Calculated properties

AgZrSi2O7 (space group C2, no. 5) | r²SCAN | energy above hull 72 meV/atom | cohesive energy 6.08 eV/atom | density 4.49 g/cm³